DFT results

LDA on r2SCAN geometries gives shear displacement of 1/2[11̄0] across the (111) slip plane in boron arsenide [F4̄3m, cubic] (shuffle plane, 3% compression along the slip-plane normal, work done against that constant stress included) (remark: not checked against measurements) an unstable stacking fault energy γ_usf with in-plane relaxation also allowed of 2949 mJ/m².

LDA on r2SCAN geometries predicts that [100](011) slip in tungsten [Pm3̄n, cubic] (d = 0.89 Å between the atomic planes on either side of the cut) (remark: not checked against measurements) has an unstable stacking fault energy γ_usf with in-plane relaxation also allowed of 2523 mJ/m².

LDA on r2SCAN geometries gives shear displacement of 1/2[11̄0] across the (111) slip plane in trinickel silicide [Pm3̄m, cubic] (d = 2.00 Å between the atomic planes on either side of the cut) (remark: not checked against measurements) an unstable SFE with out-of-plane relaxation only of 1111 mJ/m² and a GSFE at full slip (normal relaxation only) of 739 mJ/m².

r2SCAN predicts that shear displacement of 1/2[11̄0] across the (111) slip plane in aluminum antimonide [F4̄3m, cubic] (shuffle set, 3% tensile strain normal to the slip plane, including work against the constant normal stress) (remark: not checked against measurements) has an unstable SFE with out-of-plane relaxation only of 1011 mJ/m², a u_max/u_slip on the γ-line, with relaxation only perpendicular to the slip plane of 0.5 and a τ_max (relaxed only along the normal) of 7.80 GPa.

LDA on r2SCAN geometries predicts that shear displacement of 1/2[11̄0] across the (110) slip plane in boron phosphide [F4̄3m, cubic] (remark: not checked against measurements) has an unstable SFE with out-of-plane relaxation only of 4831 mJ/m².

LDA on r2SCAN geometries gives shear displacement of 1/2[11̄0] across the (111) slip plane in scandium mononitride [Fm3̄m, cubic] (remark: not checked against measurements) an unstable SFE with out-of-plane relaxation only of 2946 mJ/m².

r2SCAN predicts that shear displacement of 1/3[1̄1̄23] across the (112̄2) slip plane in indium(III) phosphide [P6₃mc, hexagonal] (d = 1.33 Å between the atomic planes on either side of the cut) (remark: not checked against measurements) has an unstable SFE with out-of-plane relaxation only of 1602 mJ/m², a u_max/u_slip on the γ-line, with relaxation only perpendicular to the slip plane of 0.75 and a τ_max (relaxed only along the normal) of 13.94 GPa.

RPBE on r2SCAN geometries predicts that slip by 1/2[110] on (001) in TaC [Fm-3m] (remark: not checked against measurements) has an unstable SFE with out-of-plane relaxation only of 2223 mJ/m².

HSE06 on r2SCAN geometries gives shear displacement of 1/2[11̄0] across the (111) slip plane in silicon [Fd3̄m, cubic] (shuffle set, 3% tensile strain normal to the slip plane, including work against the constant normal stress) (remark: not checked against measurements) an unstable SFE with out-of-plane relaxation only of 1953 mJ/m².

LDA on r2SCAN geometries gives shear displacement of 1/2[11̄1] across the (110) slip plane in molybdenum disilicide [I4/mmm, tetragonal] (interplanar spacing at the slip plane 2.28 Å, 2% biaxial compressive strain in the slip plane) (remark: not checked against measurements) an unstable SFE with out-of-plane relaxation only of 2520 mJ/m².

PBEsol on r2SCAN geometries predicts that shear displacement of 1/2[11̄0] across the (111) slip plane in indium(III) arsenide [F4̄3m, cubic] (shuffle set, p = 10×10²⁰ cm⁻³) (remark: not checked against measurements) has an unstable SFE with out-of-plane relaxation only of 713 mJ/m².

r2SCAN predicts that [010](101) slip in nickel germanide [Pnma, orthorhombic] (interplanar spacing at the slip plane 1.47 Å, lattice parameters b < a < c) (remark: not checked against measurements) has an unstable SFE with out-of-plane relaxation only of 1259 mJ/m², a u_max/u_slip on the γ-line, with relaxation only perpendicular to the slip plane of 0.5 and a τ_max (relaxed only along the normal) of 10.96 GPa.

LDA on r2SCAN geometries predicts that [010](001) slip in palladium monosilicide [Pnma, orthorhombic] (interplanar spacing at the slip plane 0.88 Å, lattice parameters b < a < c) (remark: not checked against measurements) has an unstable stacking fault energy γ_usf with in-plane relaxation also allowed of 1270 mJ/m².

HSE06 on r2SCAN geometries predicts that slip by 1/3[2-1-10] on (0001) in GaP [P63mc] (in the shuffle set) (remark: not checked against measurements) has an unstable SFE with out-of-plane relaxation only of 1606 mJ/m².

r2SCAN predicts that slip by 1/2[1-10] on (111) in AlP [F-43m] (in the shuffle set) (remark: not checked against measurements) has an unstable SFE with out-of-plane relaxation only of 1409 mJ/m², a u_max/u_slip on the γ-line, with relaxation only perpendicular to the slip plane of 0.5 and a τ_max (relaxed only along the normal) of 12.15 GPa.

PBEsol on r2SCAN geometries predicts that slip by 1/2[1-10] on (110) in ZnSe [F-43m] (remark: not checked against measurements; the true top may lie between two points) has an unstable stacking fault energy γ_usf with in-plane relaxation also allowed of 782 mJ/m².

RPBE on r2SCAN geometries gives shear displacement of 1/3[1̄1̄23] across the (112̄2) slip plane in zirconium [P6₃/mmc, hexagonal] (remark: not checked against measurements) an unstable SFE with out-of-plane relaxation only of 960 mJ/m².

r2SCAN gives shear displacement of 1/2[11̄0] across the (111) slip plane in aluminum arsenide [F4̄3m, cubic] (shuffle set) (remark: not checked against measurements) an unstable SFE with out-of-plane relaxation only of 1260 mJ/m², a u_max/u_slip on the γ-line, with relaxation only perpendicular to the slip plane of 0.5 and a τ_max (relaxed only along the normal) of 10.50 GPa.

HSE06 on r2SCAN geometries predicts that shear displacement of 1/3[1̄1̄23] across the (112̄2) slip plane in cadmium sulphide [P6₃mc, hexagonal] (d = 1.34 Å between the atomic planes on either side of the cut) (remark: not checked against measurements) has an unstable stacking fault energy γ_usf with in-plane relaxation also allowed of 857 mJ/m².

r2SCAN gives shear displacement of 1/6[112̄] across the (111) slip plane in zinc telluride [F4̄3m, cubic] (glide set, p = 2×10²⁰ cm⁻³) (remark: not checked against measurements) an unstable SFE with out-of-plane relaxation only of 577 mJ/m², a u_max/u_slip on the γ-line, with relaxation only perpendicular to the slip plane of 0.5, a τ_max (relaxed only along the normal) of 7.77 GPa and a GSFE at full slip (normal relaxation only) of 21.7 mJ/m².

PBEsol on r2SCAN geometries gives [100](011) slip in tungsten disilicide [I4/mmm, tetragonal] (slip between atomic layers 0.96 Å apart, 3% compression along the plane normal, energies as enthalpies at fixed normal stress) (remark: not checked against measurements) an unstable SFE with out-of-plane relaxation only of 2706 mJ/m².

RPBE on r2SCAN geometries gives shear displacement of 1/3[21̄1̄0] across the (011̄1) slip plane in hafnium diboride [P6/mmm, hexagonal] (d = 1.43 Å between the atomic planes on either side of the cut) (remark: not checked against measurements) an unstable SFE with out-of-plane relaxation only of 3870 mJ/m².

PBEsol on r2SCAN geometries predicts that shear displacement of 1/2[11̄0] across the (111) slip plane in cobalt disilicide [Fm3̄m, cubic] (slip between atomic layers 1.54 Å apart, 3% compression along the plane normal, energies as enthalpies at fixed normal stress) (remark: not checked against measurements) has an unstable stacking fault energy γ_usf with in-plane relaxation also allowed of 1195 mJ/m².

r2SCAN gives slip by 1/3[11-20] on (0001) in TiB2 [P6/mmm] (between atomic planes 1.61 Å apart) (remark: not checked against measurements) an unstable SFE with out-of-plane relaxation only of 3774 mJ/m², a u_max/u_slip on the γ-line, with relaxation only perpendicular to the slip plane of 0.5 and a τ_max (relaxed only along the normal) of 44.35 GPa.